Relaxed structures from a DFT study of Ir(CO)2 adsorbed on Si-terminated IrSi(011) (axes b < a < c) precovered with 15.3 Si per nm²

They can include metastable forms and reference structures, such as a clean host or a free molecule. Learned potentials proposed many of the starting structures, and made any amorphous part.

A slab (C2Ir49O2Si72), relaxed in rev-vdW-DF2 with the first 48 atoms held:
125
Lattice="13.176 0 0 -5.5698 11.9409 0 0 0 27.5" pbc="T T F"
Si 6.923 2.416 6
Si -0.296 2.818 6
Si 2.237 5.401 6
Si 8.194 5.803 6
Si -2.449 8.386 6
Si 3.507 8.788 6
Si 6.04 11.371 6
Si -1.179 11.774 6
Ir 0.398 0.6 6.788
Ir 4.62 2.107 6.788
Ir 8.888 3.585 6.788
Ir -0.066 5.092 6.788
Ir 4.201 6.571 6.788
Ir 8.423 8.078 6.788
Ir -0.485 9.556 6.788
Ir 3.737 11.063 6.788
Ir 6.696 0.194 7.05
Ir 10.963 1.672 7.05
Ir 2.009 3.179 7.05
Ir 6.277 4.657 7.05
Ir -2.677 6.164 7.05
Ir 1.59 7.643 7.05
Ir 5.812 9.15 7.05
Ir -3.096 10.628 7.05
Si 2.703 0.961 7.837
Si 8.66 1.364 7.837
Si 11.193 3.947 7.837
Si 3.973 4.349 7.837
Si 6.506 6.932 7.837
Si -0.713 7.334 7.837
Si 1.82 9.917 7.837
Si 7.777 10.319 7.837
Si 12.434 0.724 8.916
Si 5.215 1.126 8.916
Si 7.747 3.709 8.916
Si 0.528 4.111 8.916
Si 3.061 6.694 8.916
Si 9.018 7.096 8.916
Si -1.625 9.68 8.916
Si 4.331 10.082 8.916
Ir 10.131 0.415 9.704
Ir 1.222 1.894 9.704
Ir 5.444 3.401 9.704
Ir 9.712 4.879 9.704
Ir 0.758 6.386 9.704
Ir 5.025 7.864 9.704
Ir -3.929 9.371 9.704
Ir 0.339 10.849 9.704
Ir 6.64 10.458 9.943
Ir 3.325 0.016 10
Ir 7.531 1.508 9.999
Ir -1.351 3.006 9.983
Ir 2.824 4.492 9.979
Ir 7.106 5.957 10.027
Ir -1.838 7.493 10.024
Ir 2.426 8.941 9.973
Si 3.475 2.316 10.71
Si 9.522 2.659 10.67
Si -1.189 5.292 10.707
Si 7.3 8.261 10.693
Si 0.187 8.601 10.732
Si -4.545 11.598 10.688
Si 4.818 5.618 10.756
Si 2.61 11.219 10.761
Si 0.159 2.001 11.826
Si 8.55 4.966 11.827
Si 1.358 5.471 11.841
Si 3.859 7.974 11.828
Si -0.789 10.974 11.828
Si 5.134 11.324 11.793
Si 6.039 2.484 11.852
Si -3.359 8.305 11.852
Ir 11.004 1.643 12.484
Ir 5.817 9.152 12.566
Ir -3.111 10.602 12.576
Ir 6.708 0.24 12.696
Ir 4.085 1.225 12.726
Ir -0.587 4.178 12.737
Ir -2.683 6.112 12.71
Ir 7.846 7.157 12.745
Ir -1.086 8.706 12.749
Ir 8.313 2.689 12.754
Ir 3.621 5.759 12.819
Ir 1.605 7.721 12.813
Ir 7.441 11.655 12.775
Ir 2.026 3.233 12.853
Ir 6.263 4.716 12.884
Ir 3.227 10.228 12.886
Si 1.872 0.804 13.544
Si 10.358 3.76 13.535
Si 9.134 0.537 13.58
Si 4.352 3.504 13.625
Si -0.429 6.538 13.558
Si 8.148 9.453 13.573
Si 0.856 9.981 13.598
Si 5.562 6.97 13.652
Si 11.959 1.276 14.701
Si 7.871 4.182 14.747
Si 2.379 4.626 14.913
Si 4.992 9.238 14.852
Si 9.714 5.796 15.035
Si -2.95 10.523 15.012
Si 6.476 0.532 15.113
Si 0.924 2.33 15.088
Si -0.12 4.499 15.097
Si 1.794 6.959 15.126
Si 4.381 1.57 15.231
Si 8.023 7.454 15.245
Si 2.657 9.123 15.155
Si -1.007 9.189 15.239
Si 6.644 10.877 15.181
Si 8.383 1.923 15.396
Si 5.8 5.037 15.411
Si 10.574 3.014 15.8
Si -0.463 6.958 15.994
Si 2.393 0.717 16.116
Si 8.407 9.59 16.145
Si 5.823 7.282 16.164
Si 0.862 10.34 16.177
Si 4.099 3.692 16.283
Ir -1.773 5.074 16.845
C 10.025 5.764 17.986
C -0.576 4.346 18.16
O 9.186 6.18 18.66
O 0.129 3.895 18.951

A slab (C2Ir49O2Si72), relaxed in rev-vdW-DF2 with the first 48 atoms held:
125
Lattice="13.176 0 0 -5.5698 11.9409 0 0 0 27.5" pbc="T T F"
Si 6.923 2.416 6
Si -0.296 2.818 6
Si 2.237 5.401 6
Si 8.194 5.803 6
Si -2.449 8.386 6
Si 3.507 8.788 6
Si 6.04 11.371 6
Si -1.179 11.774 6
Ir 0.398 0.6 6.788
Ir 4.62 2.107 6.788
Ir 8.888 3.585 6.788
Ir -0.066 5.092 6.788
Ir 4.201 6.571 6.788
Ir 8.423 8.078 6.788
Ir -0.485 9.556 6.788
Ir 3.737 11.063 6.788
Ir 6.696 0.194 7.05
Ir 10.963 1.672 7.05
Ir 2.009 3.179 7.05
Ir 6.277 4.657 7.05
Ir -2.677 6.164 7.05
Ir 1.59 7.643 7.05
Ir 5.812 9.15 7.05
Ir -3.096 10.628 7.05
Si 2.703 0.961 7.837
Si 8.66 1.364 7.837
Si 11.193 3.947 7.837
Si 3.973 4.349 7.837
Si 6.506 6.932 7.837
Si -0.713 7.334 7.837
Si 1.82 9.917 7.837
Si 7.777 10.319 7.837
Si 12.434 0.724 8.916
Si 5.215 1.126 8.916
Si 7.747 3.709 8.916
Si 0.528 4.111 8.916
Si 3.061 6.694 8.916
Si 9.018 7.096 8.916
Si -1.625 9.68 8.916
Si 4.331 10.082 8.916
Ir 10.131 0.415 9.704
Ir 1.222 1.894 9.704
Ir 5.444 3.401 9.704
Ir 9.712 4.879 9.704
Ir 0.758 6.386 9.704
Ir 5.025 7.864 9.704
Ir -3.929 9.371 9.704
Ir 0.339 10.849 9.704
Ir -1.384 2.975 9.938
Ir 3.327 0.018 9.989
Ir 7.526 1.507 9.995
Ir 2.84 4.515 9.962
Ir 7.124 5.973 10.03
Ir -1.844 7.472 10.043
Ir 2.427 8.947 9.989
Ir 6.647 10.452 9.97
Si 3.503 2.314 10.678
Si 9.501 2.677 10.669
Si 4.846 5.617 10.74
Si 7.301 8.249 10.747
Si 0.184 8.602 10.74
Si -4.535 11.612 10.663
Si -1.173 5.25 10.751
Si 2.604 11.222 10.778
Si 0.064 2.018 11.778
Si 8.6 5.018 11.846
Si 1.329 5.497 11.839
Si 3.845 7.955 11.828
Si -0.805 10.983 11.821
Si 5.088 11.3 11.785
Si 6.029 2.485 11.86
Si -3.355 8.299 11.872
Ir 10.964 1.653 12.51
Ir 1.986 3.153 12.554
Ir 5.793 9.142 12.618
Ir -3.14 10.649 12.55
Ir 6.691 0.241 12.677
Ir 4.079 1.242 12.73
Ir -1.118 8.7 12.748
Ir 7.381 11.65 12.71
Ir 8.327 2.694 12.774
Ir 3.568 5.693 12.788
Ir 1.597 7.747 12.807
Ir -0.551 4.309 12.898
Ir 6.265 4.711 12.854
Ir -2.646 6.137 12.924
Ir 7.849 7.213 12.895
Ir 3.205 10.251 12.949
Si 1.78 0.913 13.484
Si 10.332 3.767 13.55
Si 4.28 3.523 13.61
Si 8.173 9.491 13.608
Si 0.806 10.009 13.595
Si 9.11 0.55 13.677
Si -0.353 6.602 13.687
Si 5.496 6.924 13.654
Si 11.984 0.937 14.572
Si 0.936 3.571 14.675
Si 7.898 3.987 14.822
Si 4.715 9.099 14.821
Si 9.099 5.997 14.886
Si 6.212 0.643 15.026
Si -3.07 10.545 15.028
Si 2.635 5.089 15.085
Si 6.418 10.62 15.08
Si -1.125 9.238 15.176
Si 4.09 1.628 15.267
Si 5.862 4.93 15.342
Si 1.623 7.168 15.261
Si 2.446 9.329 15.318
Si -1.515 3.71 15.422
Si 8.21 1.762 15.526
Si 7.586 7.582 15.485
Si -1.901 5.983 15.614
Si 1.963 0.798 15.793
Si 5.396 7.143 16.195
Si 8.255 9.665 16.211
Si 0.593 10.543 16.183
Si 4.14 3.744 16.312
Ir -0.034 2.096 16.433
Si -0.385 7.453 16.529
C 12.112 0.975 17.624
C 0.772 3.209 17.78
O 11.475 0.329 18.333
O 1.213 3.905 18.584

A slab (C2Ir49O2Si72), relaxed in rev-vdW-DF2 with the first 48 atoms held:
125
Lattice="13.176 0 0 -5.5698 11.9409 0 0 0 27.5" pbc="T T F"
Si 6.923 2.416 6
Si -0.296 2.818 6
Si 2.237 5.401 6
Si 8.194 5.803 6
Si -2.449 8.386 6
Si 3.507 8.788 6
Si 6.04 11.371 6
Si -1.179 11.774 6
Ir 0.398 0.6 6.788
Ir 4.62 2.107 6.788
Ir 8.888 3.585 6.788
Ir -0.066 5.092 6.788
Ir 4.201 6.571 6.788
Ir 8.423 8.078 6.788
Ir -0.485 9.556 6.788
Ir 3.737 11.063 6.788
Ir 6.696 0.194 7.05
Ir 10.963 1.672 7.05
Ir 2.009 3.179 7.05
Ir 6.277 4.657 7.05
Ir -2.677 6.164 7.05
Ir 1.59 7.643 7.05
Ir 5.812 9.15 7.05
Ir -3.096 10.628 7.05
Si 2.703 0.961 7.837
Si 8.66 1.364 7.837
Si 11.193 3.947 7.837
Si 3.973 4.349 7.837
Si 6.506 6.932 7.837
Si -0.713 7.334 7.837
Si 1.82 9.917 7.837
Si 7.777 10.319 7.837
Si 12.434 0.724 8.916
Si 5.215 1.126 8.916
Si 7.747 3.709 8.916
Si 0.528 4.111 8.916
Si 3.061 6.694 8.916
Si 9.018 7.096 8.916
Si -1.625 9.68 8.916
Si 4.331 10.082 8.916
Ir 10.131 0.415 9.704
Ir 1.222 1.894 9.704
Ir 5.444 3.401 9.704
Ir 9.712 4.879 9.704
Ir 0.758 6.386 9.704
Ir 5.025 7.864 9.704
Ir -3.929 9.371 9.704
Ir 0.339 10.849 9.704
Ir 2.827 4.493 9.928
Ir 6.651 10.47 9.936
Ir 3.316 0.019 10.011
Ir 7.541 1.516 9.999
Ir -1.362 2.99 9.986
Ir 7.097 5.957 10.011
Ir -1.834 7.498 10.013
Ir 2.424 8.935 9.966
Si 3.484 2.323 10.695
Si 9.535 2.642 10.714
Si -1.168 5.282 10.687
Si 7.306 8.262 10.691
Si 0.187 8.594 10.736
Si 2.632 11.214 10.742
Si 4.808 5.614 10.763
Si -4.575 11.614 10.772
Si 0.129 2.014 11.846
Si 6.062 2.496 11.847
Si 8.521 4.999 11.806
Si 1.36 5.482 11.837
Si 3.872 7.982 11.818
Si -0.808 10.963 11.82
Si 5.195 11.399 11.819
Si -3.368 8.365 11.851
Ir 5.848 9.193 12.523
Ir 6.711 0.205 12.645
Ir 10.971 1.694 12.648
Ir -2.684 6.146 12.619
Ir -3.105 10.645 12.608
Ir 4.136 1.241 12.728
Ir 2.098 3.283 12.688
Ir -1.086 8.694 12.745
Ir 8.31 2.717 12.814
Ir -0.6 4.198 12.762
Ir 3.656 5.797 12.832
Ir 7.858 7.209 12.77
Ir 1.616 7.72 12.804
Ir 6.285 4.741 12.874
Ir 3.247 10.214 12.871
Ir 7.477 11.766 12.986
Si 9.052 0.521 13.497
Si 10.309 3.911 13.497
Si 1.936 0.958 13.559
Si 4.372 3.536 13.617
Si -0.429 6.486 13.555
Si 8.121 9.511 13.617
Si 0.857 9.958 13.583
Si 5.576 6.999 13.651
Si 0.568 3.285 14.719
Si 7.96 4.176 14.792
Si 4.982 9.29 14.79
Si 2.496 4.542 15.011
Si 9.665 5.927 14.984
Si -2.889 10.312 15.021
Si 6.542 0.439 15.078
Si 10.808 1.288 15.131
Si 1.79 6.818 15.102
Si 2.639 8.992 15.096
Si 4.476 1.522 15.187
Si 7.884 7.497 15.283
Si -0.948 9.048 15.262
Si 6.553 11.089 15.256
Si 5.876 4.998 15.38
Si 0.528 1.024 15.463
Si 8.37 1.88 15.497
Si 11.477 3.624 15.548
Si -0.465 6.814 15.88
Si 5.682 7.248 16.15
Si 8.325 9.597 16.149
Si 0.896 10.258 16.14
Si 2.675 0.401 16.159
Si 4.247 3.601 16.284
Ir -2.075 5.453 16.991
C 9.442 5.056 17.861
O 8.435 4.88 18.4
C -0.824 5.162 18.409
O -0.05 4.948 19.237

A slab (C2Ir49O2Si72), relaxed in rev-vdW-DF2 with the first 48 atoms held:
125
Lattice="13.176 0 0 -5.5698 11.9409 0 0 0 27.5" pbc="T T F"
Si 6.923 2.416 6
Si -0.296 2.818 6
Si 2.237 5.401 6
Si 8.194 5.803 6
Si -2.449 8.386 6
Si 3.507 8.788 6
Si 6.04 11.371 6
Si -1.179 11.774 6
Ir 0.398 0.6 6.788
Ir 4.62 2.107 6.788
Ir 8.888 3.585 6.788
Ir -0.066 5.092 6.788
Ir 4.201 6.571 6.788
Ir 8.423 8.078 6.788
Ir -0.485 9.556 6.788
Ir 3.737 11.063 6.788
Ir 6.696 0.194 7.05
Ir 10.963 1.672 7.05
Ir 2.009 3.179 7.05
Ir 6.277 4.657 7.05
Ir -2.677 6.164 7.05
Ir 1.59 7.643 7.05
Ir 5.812 9.15 7.05
Ir -3.096 10.628 7.05
Si 2.703 0.961 7.837
Si 8.66 1.364 7.837
Si 11.193 3.947 7.837
Si 3.973 4.349 7.837
Si 6.506 6.932 7.837
Si -0.713 7.334 7.837
Si 1.82 9.917 7.837
Si 7.777 10.319 7.837
Si 12.434 0.724 8.916
Si 5.215 1.126 8.916
Si 7.747 3.709 8.916
Si 0.528 4.111 8.916
Si 3.061 6.694 8.916
Si 9.018 7.096 8.916
Si -1.625 9.68 8.916
Si 4.331 10.082 8.916
Ir 10.131 0.415 9.704
Ir 1.222 1.894 9.704
Ir 5.444 3.401 9.704
Ir 9.712 4.879 9.704
Ir 0.758 6.386 9.704
Ir 5.025 7.864 9.704
Ir -3.929 9.371 9.704
Ir 0.339 10.849 9.704
Ir 2.444 8.949 9.949
Ir 3.324 0.012 9.985
Ir 7.54 1.513 9.997
Ir -1.359 2.981 10.005
Ir 2.83 4.478 9.993
Ir 7.107 5.961 10.005
Ir -1.845 7.48 9.978
Ir 6.636 10.455 9.975
Si 0.163 8.623 10.639
Si 3.468 2.302 10.729
Si 9.524 2.643 10.718
Si -1.179 5.271 10.694
Si 7.261 8.263 10.701
Si 2.621 11.229 10.701
Si -4.535 11.614 10.652
Si 4.801 5.635 10.769
Si 0.134 1.987 11.836
Si 6.054 2.391 11.833
Si 8.517 4.904 11.836
Si 1.344 5.312 11.83
Si 3.899 7.938 11.849
Si -3.368 8.305 11.803
Si -0.819 10.946 11.799
Si 5.117 11.317 11.819
Ir -2.699 6.101 12.544
Ir 1.52 7.603 12.51
Ir -3.122 10.585 12.541
Ir 6.695 0.165 12.587
Ir 6.224 4.654 12.649
Ir 4.084 1.185 12.728
Ir 10.99 1.65 12.665
Ir 7.852 7.117 12.699
Ir -1.092 8.684 12.666
Ir 5.808 9.121 12.731
Ir 7.419 11.587 12.701
Ir 8.326 2.672 12.831
Ir -0.598 4.167 12.763
Ir 3.181 10.134 12.773
Ir 2.014 3.171 12.945
Ir 3.582 5.719 12.965
Si -0.433 6.506 13.494
Si 0.892 9.888 13.51
Si 9.111 0.426 13.593
Si 1.833 0.768 13.561
Si 4.402 3.448 13.632
Si 10.344 3.868 13.615
Si 8.186 9.399 13.557
Si 5.604 6.865 13.66
Si 12.194 0.995 14.58
Si 2.238 6.921 14.68
Si 6.395 0.289 15.001
Si -2.921 6.273 15.009
Si -2.868 10.53 14.96
Si 2.624 4.427 15.13
Si 6.37 4.724 15.09
Si 5.172 8.946 15.119
Si 2.85 9.135 15.062
Si -0.917 9.221 15.143
Si 4.402 1.434 15.235
Si 0.966 2.339 15.163
Si 8.408 3.457 15.201
Si -0.45 4.24 15.227
Si 8.207 7.382 15.172
Si 6.725 10.672 15.204
Si 8.387 1.201 15.675
Si -0.851 7.015 15.807
Si 2.393 0.666 16.143
Si 10.433 4.218 16.132
Si 8.57 9.498 16.125
Si 0.973 10.171 16.134
Si 4.613 3.558 16.18
Si 6.099 6.892 16.16
Ir 1.072 5.75 16.549
C 2.091 6.94 17.66
C 0.577 4.567 17.979
O 2.709 7.615 18.362
O 0.32 3.844 18.84

A slab (Ir48Si72), relaxed in rev-vdW-DF2 with the first 48 atoms held:
120
Lattice="13.176 0 0 -5.5698 11.9409 0 0 0 27.5" pbc="T T F"
Si 6.923 2.416 6
Si -0.296 2.818 6
Si 2.237 5.401 6
Si 8.194 5.803 6
Si -2.449 8.386 6
Si 3.507 8.788 6
Si 6.04 11.371 6
Si -1.179 11.774 6
Ir 0.398 0.6 6.788
Ir 4.62 2.107 6.788
Ir 8.888 3.585 6.788
Ir -0.066 5.092 6.788
Ir 4.201 6.571 6.788
Ir 8.423 8.078 6.788
Ir -0.485 9.556 6.788
Ir 3.737 11.063 6.788
Ir 6.696 0.194 7.05
Ir 10.963 1.672 7.05
Ir 2.009 3.179 7.05
Ir 6.277 4.657 7.05
Ir -2.677 6.164 7.05
Ir 1.59 7.643 7.05
Ir 5.812 9.15 7.05
Ir -3.096 10.628 7.05
Si 2.703 0.961 7.837
Si 8.66 1.364 7.837
Si 11.193 3.947 7.837
Si 3.973 4.349 7.837
Si 6.506 6.932 7.837
Si -0.713 7.334 7.837
Si 1.82 9.917 7.837
Si 7.777 10.319 7.837
Si 12.434 0.724 8.916
Si 5.215 1.126 8.916
Si 7.747 3.709 8.916
Si 0.528 4.111 8.916
Si 3.061 6.694 8.916
Si 9.018 7.096 8.916
Si -1.625 9.68 8.916
Si 4.331 10.082 8.916
Ir 10.131 0.415 9.704
Ir 1.222 1.894 9.704
Ir 5.444 3.401 9.704
Ir 9.712 4.879 9.704
Ir 0.758 6.386 9.704
Ir 5.025 7.864 9.704
Ir -3.929 9.371 9.704
Ir 0.339 10.849 9.704
Ir -1.373 2.987 9.942
Ir 2.838 4.51 9.947
Ir 3.315 0.01 9.999
Ir 7.526 1.507 9.999
Ir 7.111 5.966 10.019
Ir -1.831 7.491 10.019
Ir 2.433 8.938 9.983
Ir 6.645 10.455 9.973
Si 3.505 2.309 10.666
Si 9.498 2.668 10.657
Si -1.159 5.269 10.702
Si 7.275 8.268 10.725
Si -4.559 11.608 10.727
Si 4.829 5.623 10.754
Si 0.196 8.588 10.753
Si 2.601 11.222 10.753
Si 0.092 1.978 11.787
Si 8.531 4.969 11.822
Si 1.367 5.505 11.843
Si -3.35 8.333 11.841
Si -0.81 10.963 11.823
Si 5.115 11.286 11.782
Si 6.041 2.455 11.862
Si 3.898 7.984 11.86
Ir 10.937 1.633 12.428
Ir 2.015 3.169 12.538
Ir -2.674 6.11 12.638
Ir -3.134 10.646 12.572
Ir 6.672 0.223 12.667
Ir 4.045 1.214 12.718
Ir 5.84 9.194 12.735
Ir 8.346 2.688 12.81
Ir -0.556 4.227 12.778
Ir 6.271 4.683 12.814
Ir 3.637 5.732 12.831
Ir 7.863 7.17 12.759
Ir -1.097 8.687 12.761
Ir 1.621 7.713 12.865
Ir 3.203 10.223 12.861
Ir 7.414 11.736 12.874
Si 10.368 3.832 13.49
Si 9.11 0.503 13.62
Si 4.313 3.498 13.598
Si -0.428 6.5 13.618
Si 8.206 9.47 13.599
Si 0.831 9.972 13.599
Si 1.79 0.962 13.676
Si 5.587 6.91 13.664
Si 11.647 1.039 14.628
Si 0.949 3.569 14.613
Si 8.123 3.985 14.887
Si 9.776 5.824 15.026
Si 4.999 9.004 15.03
Si -2.888 10.534 15.014
Si 6.36 0.507 15.068
Si 2.757 4.942 15.125
Si 2.653 9.149 15.144
Si 4.265 1.531 15.228
Si 8.049 7.42 15.247
Si 6.605 10.699 15.16
Si 6.026 4.872 15.283
Si 1.728 7.027 15.255
Si -1.02 9.086 15.272
Si -1.281 3.35 15.367
Si 8.339 1.703 15.526
Si 2.218 0.726 16.024
Si -0.523 6.818 15.964
Si 8.475 9.548 16.145
Si 0.818 10.329 16.145
Si 5.909 7.061 16.217
Si 4.334 3.648 16.295
Si -1.979 5.168 16.9
